Relaxed structures from a DFT study of Nb at the Σ5 (310)[001] symmetric tilt grain boundary in fcc Cu

They can include metastable forms and reference structures, such as a clean host or a free molecule. Learned potentials proposed many of the starting structures, and made any amorphous part.

A periodic cell (Cu159Nb), relaxed in r2SCAN with the first 24 atoms held:
160
Lattice="7.1513 5.6536 0 -7.1513 5.6536 0 0 0 23.2678" pbc="T T T"
Cu 0.894 0.896 0
Cu -4.469 4.713 0
Cu -0.894 4.713 0
Cu 2.682 4.714 0
Cu -2.682 6.549 0
Cu 0.894 6.549 0
Cu 4.47 6.549 0
Cu -0.894 10.367 0
Cu -2.681 3.13 1.147
Cu 0.894 3.131 1.147
Cu -2.682 8.784 1.147
Cu 0.894 8.784 1.147
Cu -0.894 1.404 1.563
Cu -4.469 7.059 1.563
Cu -0.894 7.058 1.563
Cu 2.682 7.058 1.563
Cu -0.894 1.404 21.704
Cu -4.469 7.059 21.704
Cu -0.894 7.058 21.704
Cu 2.682 7.058 21.704
Cu -2.681 3.13 22.12
Cu 0.894 3.131 22.12
Cu -2.682 8.784 22.12
Cu 0.894 8.784 22.12
Cu -6.256 5.357 2.095
Cu -2.681 5.358 2.097
Cu 0.893 5.357 2.096
Cu 4.469 5.357 2.095
Cu -4.468 3.697 2.702
Cu -0.894 3.697 2.701
Cu 2.68 3.696 2.703
Cu -0.891 9.35 2.701
Cu 0.895 1.956 3.287
Cu -2.682 7.61 3.29
Cu 0.894 7.609 3.287
Cu 4.47 7.609 3.286
Cu -4.466 5.933 3.825
Cu -0.895 5.933 3.825
Cu 2.682 5.934 3.823
Cu 6.26 5.934 3.822
Cu -2.681 4.241 4.386
Cu 0.891 4.245 4.386
Cu 4.47 4.242 4.374
Cu 0.898 9.897 4.386
Cu -0.894 2.544 4.966
Cu 2.682 2.542 4.967
Cu -0.891 8.197 4.965
Cu 2.686 8.198 4.965
Cu 0.897 0.843 5.531
Cu -2.679 6.495 5.535
Cu 0.894 6.497 5.53
Cu 4.471 6.497 5.53
Cu -4.462 4.81 6.091
Cu -0.897 4.811 6.092
Cu 2.691 4.807 6.075
Cu -0.898 10.46 6.075
Cu 0.892 3.112 6.647
Cu -2.679 8.759 6.644
Cu 0.899 8.764 6.645
Cu -2.679 3.11 6.658
Cu -0.896 1.406 7.225
Cu -4.46 7.067 7.234
Cu -0.896 7.066 7.234
Cu 2.692 7.06 7.225
Cu -6.253 5.373 7.778
Cu -2.679 5.378 7.81
Cu 0.898 5.374 7.777
Cu 4.472 5.361 7.795
Cu -4.458 3.691 8.336
Cu -0.898 3.692 8.337
Cu 2.687 3.702 8.322
Cu -0.89 9.353 8.32
Cu 0.89 1.954 8.891
Cu -2.676 7.632 8.939
Cu 0.906 7.609 8.892
Cu 4.474 7.6 8.921
Cu 2.692 5.939 9.512
Cu 6.255 5.935 9.51
Cu -4.462 5.961 9.534
Cu -0.891 5.963 9.533
Cu 0.885 4.268 10.018
Cu 0.914 9.923 10.019
Cu -2.676 4.232 10.08
Cu 4.473 4.243 10.107
Cu -0.869 2.49 10.479
Cu 2.626 2.566 10.474
Cu 2.667 8.148 10.481
Cu -0.829 8.226 10.473
Cu 0.949 0.944 11.638
Cu -4.505 4.693 11.632
Cu -0.847 4.685 11.63
Cu 2.639 4.786 11.632
Nb -2.674 6.637 11.635
Cu 0.845 6.597 11.627
Cu 4.473 6.585 11.626
Cu -0.842 10.442 11.633
Cu -0.87 2.489 12.785
Cu 2.628 2.574 12.795
Cu 2.666 8.145 12.786
Cu -0.827 8.225 12.794
Cu -2.677 4.231 13.18
Cu 4.476 4.245 13.158
Cu 0.885 4.27 13.247
Cu 0.915 9.922 13.244
Cu -4.461 5.963 13.732
Cu -0.896 5.962 13.727
Cu 2.693 5.934 13.756
Cu 6.258 5.935 13.756
Cu -2.677 7.637 14.329
Cu 4.475 7.598 14.343
Cu 0.892 1.955 14.373
Cu 0.906 7.607 14.373
Cu -4.456 3.69 14.927
Cu -0.899 3.693 14.927
Cu 2.686 3.702 14.949
Cu -0.889 9.356 14.947
Cu -6.251 5.373 15.488
Cu -2.677 5.379 15.454
Cu 0.896 5.373 15.487
Cu 4.475 5.361 15.47
Cu -0.896 1.407 16.04
Cu -4.461 7.067 16.033
Cu -0.896 7.064 16.031
Cu 2.692 7.06 16.039
Cu -2.678 3.111 16.608
Cu 0.894 3.111 16.621
Cu -2.678 8.76 16.622
Cu 0.9 8.765 16.619
Cu -4.461 4.81 17.175
Cu -0.897 4.809 17.175
Cu 2.691 4.808 17.192
Cu -0.898 10.462 17.191
Cu 0.897 0.843 17.735
Cu -2.68 6.495 17.73
Cu 0.896 6.497 17.735
Cu 4.473 6.497 17.735
Cu -0.894 2.545 18.302
Cu 2.683 2.542 18.299
Cu -0.891 8.195 18.299
Cu 2.686 8.198 18.301
Cu -2.681 4.241 18.88
Cu 0.893 4.244 18.882
Cu 4.471 4.243 18.893
Cu 0.899 9.898 18.88
Cu -4.467 5.932 19.442
Cu -0.895 5.933 19.442
Cu 2.682 5.935 19.444
Cu 6.259 5.934 19.445
Cu 0.895 1.956 19.98
Cu -2.68 7.611 19.976
Cu 0.895 7.61 19.978
Cu 4.471 7.61 19.981
Cu -4.469 3.696 20.566
Cu -0.895 3.697 20.567
Cu 2.68 3.696 20.564
Cu -0.891 9.349 20.565
Cu -6.256 5.358 21.171
Cu -2.681 5.358 21.169
Cu 0.895 5.358 21.171
Cu 4.472 5.358 21.171

A periodic cell (Cu159Nb), relaxed in r2SCAN with the first 24 atoms held:
160
Lattice="7.1513 5.6536 0 -7.1513 5.6536 0 0 0 23.2678" pbc="T T T"
Cu 0.894 0.896 0
Cu -4.469 4.713 0
Cu -0.894 4.713 0
Cu 2.682 4.714 0
Cu -2.682 6.549 0
Cu 0.894 6.549 0
Cu 4.47 6.549 0
Cu -0.894 10.367 0
Cu -2.681 3.13 1.147
Cu 0.894 3.131 1.147
Cu -2.682 8.784 1.147
Cu 0.894 8.784 1.147
Cu -0.894 1.404 1.563
Cu -4.469 7.059 1.563
Cu -0.894 7.058 1.563
Cu 2.682 7.058 1.563
Cu -0.894 1.404 21.704
Cu -4.469 7.059 21.704
Cu -0.894 7.058 21.704
Cu 2.682 7.058 21.704
Cu -2.681 3.13 22.12
Cu 0.894 3.131 22.12
Cu -2.682 8.784 22.12
Cu 0.894 8.784 22.12
Cu -6.258 5.349 2.092
Cu -2.681 5.348 2.092
Cu 0.896 5.349 2.092
Cu 4.469 5.349 2.097
Cu -4.469 3.683 2.699
Cu -0.893 3.683 2.699
Cu 2.683 3.682 2.7
Cu -0.894 9.335 2.699
Cu 0.894 1.937 3.281
Cu -2.681 7.586 3.281
Cu 0.894 7.591 3.281
Cu 4.47 7.587 3.271
Cu -4.469 5.909 3.816
Cu -0.891 5.909 3.818
Cu 2.681 5.907 3.821
Cu 6.26 5.907 3.818
Cu -2.68 4.212 4.377
Cu 0.897 4.211 4.377
Cu 4.471 4.204 4.38
Cu 0.894 9.866 4.374
Cu -0.901 2.505 4.948
Cu 2.694 8.159 4.947
Cu 2.686 2.506 4.958
Cu -0.895 8.16 4.958
Cu 0.892 0.803 5.518
Cu 4.472 6.443 5.509
Cu -2.68 6.452 5.521
Cu 0.898 6.456 5.52
Cu -4.464 4.762 6.072
Cu -0.892 4.759 6.072
Cu 2.693 4.757 6.079
Cu -0.899 10.411 6.077
Cu -2.68 3.046 6.638
Cu 0.886 3.059 6.618
Cu 0.909 8.714 6.613
Cu -2.681 8.704 6.655
Cu -0.914 1.353 7.203
Cu -4.461 7.006 7.21
Cu -0.896 7.006 7.209
Cu 2.71 7.006 7.203
Cu -6.261 5.306 7.76
Cu -2.678 5.291 7.772
Cu 0.904 5.304 7.761
Cu 4.473 5.299 7.817
Cu -4.453 3.627 8.326
Cu -0.905 3.622 8.325
Cu 2.691 3.619 8.328
Cu -0.892 9.272 8.321
Cu 0.874 1.899 8.829
Cu 0.925 7.552 8.824
Cu -2.676 7.51 8.94
Cu 4.471 7.547 8.949
Cu -4.476 5.865 9.463
Cu -0.879 5.86 9.461
Cu 2.674 5.898 9.493
Cu 6.272 5.899 9.487
Cu 0.897 4.188 10.019
Cu 0.893 9.848 10.021
Cu -2.678 4.18 10.093
Nb 4.481 4.084 10.337
Cu 2.534 2.38 10.47
Cu -0.839 2.456 10.495
Cu -0.731 8.026 10.465
Cu 2.629 8.117 10.492
Cu -4.497 4.785 11.61
Cu -0.855 4.779 11.609
Cu 4.462 6.627 11.628
Cu -2.676 6.654 11.573
Cu 2.513 4.907 11.687
Cu -0.72 10.582 11.69
Cu 0.958 1.038 11.865
Cu 0.846 6.686 11.862
Cu 2.776 2.676 12.745
Cu -0.976 8.338 12.737
Cu -0.911 2.578 12.796
Cu 2.709 8.239 12.794
Cu -2.676 4.311 13.167
Cu 4.473 4.442 13.173
Cu 0.849 4.295 13.278
Cu 0.947 9.955 13.274
Cu -4.428 6.038 13.706
Cu -0.925 6.041 13.701
Cu 2.651 6.027 13.798
Cu 6.296 6.027 13.805
Cu 0.937 2.025 14.333
Cu 0.86 7.682 14.329
Cu -2.673 7.707 14.359
Cu 4.474 7.665 14.366
Cu -4.442 3.748 14.945
Cu -0.915 3.749 14.946
Cu 2.696 3.765 14.938
Cu -0.9 9.417 14.936
Cu -2.676 5.435 15.449
Cu -6.229 5.432 15.486
Cu 0.874 5.433 15.484
Cu 4.472 5.435 15.495
Cu -0.88 1.467 16.049
Cu -4.454 7.12 16.029
Cu -0.899 7.119 16.03
Cu 2.674 7.12 16.047
Cu -2.679 3.157 16.631
Cu 0.898 3.157 16.609
Cu -2.678 8.82 16.623
Cu 0.897 8.811 16.609
Cu -4.457 4.854 17.183
Cu -0.9 4.854 17.183
Cu 2.677 4.856 17.186
Cu -0.885 10.51 17.185
Cu 0.908 0.885 17.735
Cu -2.678 6.536 17.732
Cu 0.887 6.537 17.736
Cu 4.471 6.54 17.745
Cu -0.888 2.578 18.308
Cu 2.685 2.58 18.302
Cu -0.893 8.233 18.303
Cu 2.679 8.232 18.307
Cu -2.68 4.271 18.89
Cu 0.891 4.27 18.881
Cu 4.471 4.275 18.882
Cu 0.899 9.925 18.881
Cu -4.466 5.957 19.446
Cu -0.895 5.957 19.445
Cu 2.679 5.958 19.442
Cu 6.263 5.958 19.441
Cu 0.898 1.976 19.98
Cu -2.68 7.63 19.979
Cu 0.893 7.628 19.981
Cu 4.472 7.63 19.984
Cu -4.47 3.713 20.573
Cu -0.892 3.712 20.572
Cu 2.682 3.713 20.569
Cu -0.893 9.367 20.569
Cu -6.256 5.366 21.171
Cu -2.679 5.366 21.173
Cu 0.896 5.365 21.17
Cu 4.471 5.366 21.167

A periodic cell (Cu159Nb), relaxed in r2SCAN with the first 24 atoms held:
160
Lattice="7.1513 5.6536 0 -7.1513 5.6536 0 0 0 23.2678" pbc="T T T"
Cu 0.894 0.896 0
Cu -4.469 4.713 0
Cu -0.894 4.713 0
Cu 2.682 4.714 0
Cu -2.682 6.549 0
Cu 0.894 6.549 0
Cu 4.47 6.549 0
Cu -0.894 10.367 0
Cu -2.681 3.13 1.147
Cu 0.894 3.131 1.147
Cu -2.682 8.784 1.147
Cu 0.894 8.784 1.147
Cu -0.894 1.404 1.563
Cu -4.469 7.059 1.563
Cu -0.894 7.058 1.563
Cu 2.682 7.058 1.563
Cu -0.894 1.404 21.704
Cu -4.469 7.059 21.704
Cu -0.894 7.058 21.704
Cu 2.682 7.058 21.704
Cu -2.681 3.13 22.12
Cu 0.894 3.131 22.12
Cu -2.682 8.784 22.12
Cu 0.894 8.784 22.12
Cu -6.251 5.359 2.093
Cu -2.677 5.356 2.097
Cu 0.889 5.356 2.096
Cu 4.465 5.359 2.092
Cu -4.463 3.696 2.7
Cu -0.894 3.69 2.707
Cu 2.677 3.698 2.699
Cu -0.893 9.361 2.675
Cu 0.892 1.953 3.285
Cu -2.683 7.611 3.283
Cu 0.895 7.612 3.282
Cu 4.472 7.607 3.285
Cu -4.463 5.931 3.821
Cu -0.892 5.929 3.824
Cu 2.678 5.932 3.819
Cu 6.26 5.936 3.819
Cu -2.674 4.236 4.391
Cu 0.889 4.236 4.39
Cu 4.474 4.245 4.364
Cu 0.893 9.897 4.364
Cu -0.891 8.209 4.933
Cu -0.892 2.531 4.976
Cu 2.678 2.542 4.957
Cu 2.688 8.195 4.958
Cu 0.903 0.836 5.53
Cu -2.679 6.498 5.519
Cu 0.895 6.499 5.517
Cu 4.464 6.492 5.531
Cu -4.466 4.8 6.069
Cu -0.892 4.797 6.096
Cu 2.684 4.803 6.066
Cu -0.891 10.463 6.068
Cu -2.69 8.785 6.622
Cu 0.906 8.784 6.623
Cu -2.683 3.087 6.661
Cu 0.9 3.086 6.661
Cu -0.89 1.377 7.236
Cu -4.454 7.063 7.225
Cu -0.89 7.094 7.178
Cu 2.672 7.065 7.227
Cu -6.227 5.374 7.793
Cu -2.676 5.364 7.772
Cu 0.894 5.366 7.769
Cu 4.445 5.377 7.792
Cu -0.887 3.627 8.335
Cu -4.443 3.71 8.341
Cu 2.664 3.712 8.341
Cu -0.892 9.383 8.309
Cu -2.68 7.696 8.866
Cu 0.897 7.699 8.872
Cu 0.94 1.919 8.951
Cu 4.433 7.575 8.951
Cu 6.262 5.949 9.5
Cu -4.371 5.952 9.541
Cu 2.588 5.955 9.539
Nb -0.891 5.966 9.609
Cu -2.701 4.152 10.116
Cu 0.924 4.151 10.113
Cu 4.454 4.333 10.072
Cu 0.913 9.979 10.072
Cu -0.888 2.48 10.498
Cu 2.783 2.513 10.506
Cu 2.593 8.168 10.507
Cu -0.9 8.335 10.504
Cu 0.961 0.968 11.595
Cu 4.413 6.627 11.608
Cu -0.887 4.647 11.739
Cu -4.45 4.766 11.656
Cu 2.666 4.774 11.656
Cu -2.629 6.573 11.724
Cu 0.846 6.584 11.709
Cu -0.891 10.543 11.66
Cu -0.886 2.437 12.806
Cu 2.685 2.525 12.801
Cu -0.891 8.205 12.789
Cu 2.684 8.174 12.802
Cu -2.691 4.226 13.242
Cu 0.912 4.229 13.246
Cu 4.47 4.263 13.203
Cu 0.901 9.913 13.204
Cu 6.262 5.921 13.814
Cu -4.463 5.952 13.761
Cu -0.891 5.961 13.752
Cu 2.683 5.951 13.766
Cu 0.904 1.945 14.368
Cu -2.678 7.618 14.36
Cu 0.896 7.617 14.361
Cu 4.47 7.599 14.364
Cu -4.471 3.694 14.946
Cu -0.891 3.69 14.926
Cu 2.691 3.694 14.948
Cu -0.891 9.338 14.943
Cu -6.248 5.367 15.49
Cu -2.677 5.374 15.477
Cu 0.894 5.375 15.48
Cu 4.468 5.368 15.49
Cu -4.465 7.064 16.05
Cu -0.892 7.061 16.041
Cu -0.891 1.412 16.057
Cu 2.682 7.065 16.05
Cu -2.678 3.108 16.621
Cu 0.894 3.109 16.622
Cu -2.679 8.762 16.626
Cu 0.895 8.762 16.624
Cu -4.464 4.808 17.19
Cu -0.894 4.804 17.184
Cu 2.68 4.808 17.191
Cu -0.892 10.46 17.189
Cu 0.898 0.842 17.745
Cu -2.678 6.494 17.739
Cu 0.893 6.495 17.74
Cu 4.47 6.495 17.745
Cu -0.893 2.543 18.309
Cu 2.683 2.543 18.309
Cu -0.892 8.193 18.303
Cu 2.682 8.197 18.308
Cu -2.681 4.24 18.886
Cu 0.893 4.24 18.885
Cu 4.471 4.242 18.887
Cu 0.897 9.895 18.886
Cu -4.467 5.933 19.449
Cu -0.893 5.931 19.447
Cu 2.681 5.933 19.448
Cu 6.258 5.932 19.445
Cu 0.894 1.956 19.983
Cu -2.68 7.609 19.982
Cu 0.894 7.61 19.983
Cu 4.469 7.61 19.984
Cu -4.47 3.699 20.57
Cu -0.894 3.697 20.569
Cu 2.682 3.698 20.569
Cu -0.893 9.35 20.564
Cu -6.257 5.358 21.172
Cu -2.68 5.357 21.173
Cu 0.895 5.357 21.172
Cu 4.471 5.358 21.172

A periodic cell (Cu160Nb), relaxed in r2SCAN with the first 24 atoms held:
161
Lattice="7.1513 5.6536 0 -7.1513 5.6536 0 0 0 23.2678" pbc="T T T"
Cu 0.894 0.896 0
Cu -4.469 4.713 0
Cu -0.894 4.713 0
Cu 2.682 4.714 0
Cu -2.682 6.549 0
Cu 0.894 6.549 0
Cu 4.47 6.549 0
Cu -0.894 10.367 0
Cu -2.681 3.13 1.147
Cu 0.894 3.131 1.147
Cu -2.682 8.784 1.147
Cu 0.894 8.784 1.147
Cu -0.894 1.404 1.563
Cu -4.469 7.059 1.563
Cu -0.894 7.058 1.563
Cu 2.682 7.058 1.563
Cu -0.894 1.404 21.704
Cu -4.469 7.059 21.704
Cu -0.894 7.058 21.704
Cu 2.682 7.058 21.704
Cu -2.681 3.13 22.12
Cu 0.894 3.131 22.12
Cu -2.682 8.784 22.12
Cu 0.894 8.784 22.12
Cu -6.258 5.333 2.087
Cu -2.68 5.335 2.087
Cu 0.89 5.332 2.08
Cu 4.47 5.332 2.077
Cu -4.47 3.656 2.692
Cu -0.899 3.655 2.688
Cu 2.68 3.651 2.688
Cu -0.888 9.308 2.691
Cu 0.887 1.895 3.265
Cu 0.898 7.545 3.255
Cu 4.463 7.547 3.261
Cu -2.677 7.554 3.267
Cu -4.469 5.857 3.803
Cu -0.891 5.856 3.808
Cu 2.681 5.854 3.789
Cu 6.25 5.855 3.805
Cu 0.887 4.149 4.346
Cu 4.471 4.154 4.342
Cu -2.687 4.144 4.368
Cu 0.9 9.799 4.37
Cu -0.922 2.437 4.922
Cu 2.677 2.436 4.924
Cu -0.86 8.089 4.919
Cu 2.675 8.081 4.927
Cu 0.885 0.721 5.474
Cu -2.677 6.378 5.473
Cu 0.917 6.363 5.487
Cu 4.44 6.373 5.487
Cu 2.669 4.663 6.037
Cu -4.466 4.642 6.057
Cu -0.89 4.644 6.054
Cu -0.898 10.298 6.053
Cu -2.666 8.611 6.542
Cu 0.871 2.957 6.565
Cu -2.73 2.956 6.651
Cu 0.94 8.594 6.657
Cu -0.945 1.252 7.122
Cu -0.835 6.9 7.127
Cu -4.475 6.866 7.16
Cu 2.678 6.933 7.215
Cu -6.255 5.166 7.64
Cu -2.675 5.186 7.65
Cu 0.906 5.119 7.733
Cu 4.433 5.117 7.69
Cu 2.67 3.423 8.298
Cu -0.967 3.443 8.405
Cu -0.826 9.058 8.367
Cu -4.462 3.617 8.616
Cu 0.852 1.808 8.703
Cu -2.655 7.481 8.679
Cu 0.914 7.389 8.945
Cu 4.472 7.388 8.881
Cu 6.183 5.573 9.209
Cu 2.691 5.598 9.303
Cu -0.829 5.661 9.273
Cu -5.771 5.508 9.946
Cu -3.156 5.524 9.948
Cu 4.393 3.921 10.219
Cu -4.433 7.582 10.354
Cu -0.76 1.829 10.492
Nb 0.906 3.878 10.457
Cu 2.741 7.573 10.538
Cu -1.115 7.667 10.498
Cu -2.55 3.406 10.854
Cu 0.857 9.039 10.898
Cu 6.315 5.053 11.531
Cu -1.067 5.215 11.597
Cu 2.794 5.221 11.633
Cu -4.448 4.906 11.774
Cu 0.835 6.752 11.924
Cu 4.59 6.807 12.049
Cu 0.995 1.158 12.056
Cu -2.818 6.846 12.111
Cu -0.803 2.884 12.646
Cu 2.651 2.934 12.588
Cu -0.9 8.452 12.714
Cu 2.696 8.372 12.756
Cu 4.526 4.483 13.188
Cu 0.884 4.572 13.174
Cu -2.656 4.439 13.296
Cu 0.875 10.093 13.261
Cu -4.478 6.187 13.838
Cu -0.925 6.191 13.813
Cu 2.716 6.161 13.827
Cu 6.31 6.178 13.761
Cu 0.92 2.224 14.341
Cu -2.63 2.168 14.365
Cu 0.893 7.804 14.358
Cu -2.703 7.866 14.364
Cu -4.467 3.861 14.943
Cu -0.865 3.877 14.938
Cu 2.688 3.882 14.905
Cu -0.89 9.518 14.946
Cu 0.898 5.548 15.492
Cu 4.5 5.541 15.477
Cu -6.253 5.555 15.489
Cu -2.681 5.554 15.506
Cu -0.868 1.578 16.045
Cu -4.47 7.244 16.07
Cu -0.892 7.231 16.066
Cu 2.693 7.229 16.057
Cu -2.669 3.255 16.621
Cu 0.907 3.264 16.627
Cu -2.681 8.914 16.632
Cu 0.899 8.91 16.623
Cu -4.469 4.94 17.19
Cu -0.89 4.94 17.19
Cu 2.692 4.941 17.177
Cu -0.885 10.593 17.191
Cu 0.898 0.963 17.748
Cu -2.682 6.618 17.749
Cu 0.9 6.617 17.749
Cu 4.483 6.614 17.733
Cu -0.887 2.649 18.313
Cu 2.684 2.653 18.328
Cu -0.891 8.304 18.319
Cu 2.687 8.302 18.312
Cu -2.68 4.329 18.887
Cu 0.899 4.334 18.888
Cu 4.473 4.332 18.891
Cu 0.897 9.981 18.892
Cu -4.469 6.003 19.449
Cu -0.893 6.005 19.445
Cu 2.689 6.003 19.441
Cu 6.26 6.003 19.449
Cu 0.896 2.016 19.985
Cu -2.679 7.668 19.987
Cu 0.899 7.668 19.986
Cu 4.473 7.667 19.98
Cu -4.467 3.743 20.581
Cu -0.893 3.744 20.58
Cu 2.683 3.748 20.586
Cu -0.893 9.399 20.586
Cu -6.254 5.383 21.173
Cu -2.68 5.382 21.171
Cu 0.895 5.383 21.169
Cu 4.471 5.383 21.175

A periodic cell (Cu159Nb), relaxed in r2SCAN with the first 24 atoms held:
160
Lattice="7.1513 5.6536 0 -7.1513 5.6536 0 0 0 23.2678" pbc="T T T"
Cu 0.894 0.896 0
Cu -4.469 4.713 0
Cu -0.894 4.713 0
Cu 2.682 4.714 0
Cu -2.682 6.549 0
Cu 0.894 6.549 0
Cu 4.47 6.549 0
Cu -0.894 10.367 0
Cu -2.681 3.13 1.147
Cu 0.894 3.131 1.147
Cu -2.682 8.784 1.147
Cu 0.894 8.784 1.147
Cu -0.894 1.404 1.563
Cu -4.469 7.059 1.563
Cu -0.894 7.058 1.563
Cu 2.682 7.058 1.563
Cu -0.894 1.404 21.704
Cu -4.469 7.059 21.704
Cu -0.894 7.058 21.704
Cu 2.682 7.058 21.704
Cu -2.681 3.13 22.12
Cu 0.894 3.131 22.12
Cu -2.682 8.784 22.12
Cu 0.894 8.784 22.12
Cu -6.256 5.357 2.094
Cu -2.681 5.356 2.096
Cu 0.894 5.358 2.094
Cu 4.469 5.355 2.081
Cu -4.467 3.697 2.699
Cu -0.895 3.697 2.701
Cu 2.681 3.695 2.699
Cu -0.892 9.349 2.697
Cu 0.893 1.951 3.284
Cu -2.68 7.605 3.284
Cu 0.897 7.607 3.283
Cu 4.471 7.607 3.287
Cu -4.469 5.933 3.823
Cu -0.892 5.933 3.823
Cu 2.693 5.926 3.815
Cu 6.249 5.925 3.816
Cu -2.68 4.239 4.385
Cu 0.896 4.238 4.376
Cu 4.471 4.234 4.367
Cu 0.894 9.893 4.375
Cu -0.894 2.535 4.961
Cu 2.681 2.541 4.957
Cu -0.889 8.195 4.956
Cu 2.688 8.192 4.961
Cu 0.876 0.833 5.514
Cu -2.68 6.496 5.532
Cu 0.918 6.487 5.512
Cu 4.47 6.476 5.529
Cu -4.473 4.8 6.072
Cu -0.884 4.799 6.072
Cu 2.686 4.803 6.085
Cu -0.893 10.457 6.085
Cu -2.678 3.085 6.642
Cu 0.89 3.107 6.638
Cu -2.68 8.77 6.644
Cu 0.903 8.764 6.636
Cu -0.903 1.404 7.234
Cu -4.488 7.058 7.204
Cu -0.866 7.058 7.198
Cu 2.697 7.061 7.235
Cu -2.675 5.334 7.763
Cu -6.255 5.38 7.78
Cu 0.899 5.38 7.78
Cu 4.471 5.359 7.82
Cu -4.468 3.702 8.332
Cu -0.886 3.7 8.333
Cu 2.653 3.715 8.356
Cu -0.857 9.37 8.355
Cu 0.876 1.971 8.897
Cu 0.916 7.628 8.895
Cu 4.473 7.622 8.933
Nb -2.674 7.595 9.034
Cu 2.671 5.967 9.546
Cu 6.272 5.964 9.545
Cu -4.568 5.934 9.551
Cu -0.783 5.935 9.554
Cu -2.676 4.32 10.048
Cu 0.903 4.251 10.079
Cu 4.471 4.307 10.129
Cu 0.894 9.909 10.082
Cu -0.896 2.541 10.492
Cu 2.691 8.199 10.492
Cu 2.552 2.53 10.572
Cu -0.757 8.188 10.574
Cu 4.47 6.622 11.641
Cu 0.876 0.924 11.713
Cu -4.46 4.759 11.654
Cu -0.892 4.759 11.654
Cu 2.682 4.769 11.659
Cu -2.678 6.614 11.671
Cu 0.921 6.583 11.714
Cu -0.886 10.424 11.661
Cu -0.888 2.522 12.792
Cu 2.722 2.521 12.841
Cu -0.924 8.177 12.842
Cu 2.685 8.178 12.792
Cu -2.676 4.233 13.22
Cu 0.901 4.237 13.211
Cu 4.474 4.265 13.227
Cu 0.897 9.892 13.211
Cu -4.458 5.935 13.771
Cu -0.897 5.937 13.768
Cu 2.681 5.951 13.758
Cu 6.265 5.95 13.761
Cu 0.904 1.951 14.353
Cu -2.677 7.606 14.406
Cu 0.894 7.606 14.353
Cu 4.475 7.606 14.355
Cu -4.467 3.687 14.944
Cu -0.886 3.687 14.943
Cu 2.686 3.702 14.957
Cu -0.891 9.357 14.958
Cu -6.251 5.368 15.482
Cu -2.677 5.363 15.485
Cu 0.896 5.368 15.48
Cu 4.473 5.374 15.488
Cu -0.888 1.407 16.04
Cu 2.685 7.061 16.039
Cu -4.472 7.063 16.054
Cu -0.885 7.063 16.052
Cu -2.677 3.106 16.62
Cu 0.896 3.107 16.622
Cu -2.679 8.767 16.64
Cu 0.899 8.762 16.622
Cu -4.465 4.806 17.188
Cu -0.893 4.806 17.189
Cu 2.683 4.809 17.196
Cu -0.891 10.463 17.197
Cu 0.895 0.839 17.741
Cu -2.679 6.494 17.739
Cu 0.899 6.494 17.74
Cu 4.473 6.495 17.742
Cu -0.892 2.54 18.305
Cu 2.681 2.544 18.312
Cu -0.89 8.197 18.31
Cu 2.685 8.194 18.304
Cu -2.68 4.239 18.887
Cu 0.893 4.241 18.886
Cu 4.472 4.243 18.897
Cu 0.899 9.895 18.886
Cu -4.468 5.932 19.447
Cu -0.894 5.932 19.447
Cu 2.684 5.932 19.451
Cu 6.259 5.932 19.451
Cu 0.895 1.954 19.982
Cu -2.68 7.609 19.982
Cu 0.896 7.608 19.982
Cu 4.471 7.607 19.984
Cu -4.469 3.695 20.568
Cu -0.895 3.695 20.568
Cu 2.679 3.698 20.571
Cu -0.891 9.351 20.571
Cu -6.254 5.357 21.173
Cu -2.682 5.358 21.172
Cu 0.892 5.358 21.172
Cu 4.471 5.356 21.178
